Computed values

## TiTaPt2Al4 (Pmm2), neutral C interstitial, 32-atom cell, from the pure elements
GAM results
remark: doubtful: it includes the strain energy of another functional's geometry
formation enthalpy: 2.1 eV

## monoclinic Pt₂SSe₅Ta (Cm), neutral V_Pt (next to 1 S and 5 Se), 36-atom simulation cell, with respect to the elemental phases
r²SCAN+D3(BJ) results
remark: doubtful: a reported test of magnetic order or of stability may not show what is said of it
formation enthalpy: 1.2 eV

## CaZnSi (P63/mmc), neutral Zn-on-Ca antisite, 24-atom cell, from the pure elements
DFT-LDA results
formation enthalpy: 3.0 eV

## rhombohedral Hf₅N₆Ti (R32), neutral V_Hf (site 2 of 2), 48-atom simulation cell, with respect to the elemental phases
PET-MAD-S 1.6 (machine-learned potential) results
formation enthalpy: 4.1 eV

## monoclinic Al₆AsNP₄ (Pm), neutral V_Al (site 4 of 6), 48-atom simulation cell, with respect to the elemental phases
r2SCAN meta-GGA results
formation enthalpy: 4.9 eV

## tetragonal La₂MgSn₉ (P4/mmm), neutral V_Sn (site 3 of 4), 24-atom simulation cell, with respect to the elemental phases
MS-PBEl results
remark: doubtful: it includes the strain energy of another functional's geometry
formation enthalpy: 1.3 eV

## monoclinic Cd₂CuGaS₄ (Cm), neutral V_Cu, 32-atom simulation cell, with respect to the elemental phases
PET-OMat-S (machine-learned potential) results
formation enthalpy: 0.8 eV

## orthorhombic C₃Hf₄O (Cmmm), neutral Cᵢ, 32-atom simulation cell, with respect to the elemental phases
MS-PBEl results
remark: doubtful: it includes the strain energy of another functional's geometry
formation enthalpy: 3.8 eV

## tetragonal CuInPt₂ (I4/mmm), neutral Cu_Pt, 32-atom simulation cell, with respect to the elemental phases
r²SCAN+SOC results
formation enthalpy: 0.7 eV

## trigonal CdMgSe₃Zn (P3m1), neutral V_Zn, 54-atom simulation cell, with respect to the elemental phases
DFT-LDA results
remark: doubtful: it includes the strain energy of another functional's geometry
formation enthalpy: 3.3 eV

## orthorhombic Ga₃La₂Pt₄Y (C222), neutral Ga_Pt (site 3 of 3), 30-atom simulation cell, with respect to the elemental phases
DFT (PBEsol) results
formation enthalpy: 1.3 eV

## alpha-GeO₈P₂Sr, neutral Pᵢ, 48-atom simulation cell, with respect to the elemental phases
r2SCAN meta-GGA results
formation enthalpy: 4.2 eV

## ScTaAl4 (F-43m), neutral Ta vacancy, 24-atom cell, from the pure elements
r2SCAN meta-GGA results
formation enthalpy: 1.7 eV

## rhombohedral PbHfO₃ (lead hafnate) (R3m), neutral V_Pb, 35-atom simulation cell, with respect to the elemental phases
AM05 results
remark: doubtful: it includes the strain energy of another functional's geometry
formation enthalpy: 4.7 eV

## monoclinic Hf₆N₅ (C2/m), neutral Hᵢ, N-rich limit, 33-atom supercell
HSE06 hybrid DFT results
remark: doubtful: it includes the strain energy of another functional's geometry
formation enthalpy: -0.1 eV

## tetragonal Cu₃O₂Se₂Sr₂ (I4/mmm), neutral Seᵢ, 36-atom simulation cell, with respect to the elemental phases
PET-OMat-S (machine-learned potential) results
formation enthalpy: 2.0 eV

## Ba2Ag3ZnAl4 (P-4m2), neutral Ba vacancy, 40-atom cell, from the pure elements
HSE06 hybrid DFT results
remark: doubtful: it includes the strain energy of another functional's geometry
formation enthalpy: 2.9 eV

## tetragonal AgFPbSe (P4/nmm), neutral Hᵢ, 32-atom simulation cell, with respect to the elemental phases
SCAN+rVV10 results
remark: doubtful: it includes the strain energy of another functional's geometry
formation enthalpy: 1.7 eV

## tetragonal O₄Sr₂Ta (I4/mmm), neutral Taᵢ, 35-atom simulation cell, with respect to the elemental phases
DFT (PBEsol) results
remark: doubtful
formation enthalpy: 6.1 eV

## Ti4Rh3 (R-3), neutral C interstitial, 28-atom cell, Rh-rich
r2SCAN meta-GGA results
formation enthalpy: -0.4 eV

## tetragonal Al₂NiTi (P4/mmm), neutral V_Al, 32-atom simulation cell, with respect to the elemental phases
MACE-MPA-0 (machine-learned potential) results
formation enthalpy: 2.6 eV

## hexagonal N₄Nb₂TaV (P6̄m2), neutral Vac_V, 32-atom simulation cell, with respect to the elemental phases
optB86b-vdW results
remark: doubtful: it includes the strain energy of another functional's geometry
formation enthalpy: 4.4 eV

## ScRhNiZn (F-43m), neutral Sc-on-Zn antisite, 32-atom cell, from the pure elements
r2SCAN meta-GGA results
formation enthalpy: -0.2 eV

## trigonal FeHf₆Se₂ (P31m), neutral V_Hf (14-fold site), 27-atom simulation cell, with respect to the elemental phases
r²SCAN-L results
remark: doubtful: it includes the strain energy of another functional's geometry
formation enthalpy: 2.1 eV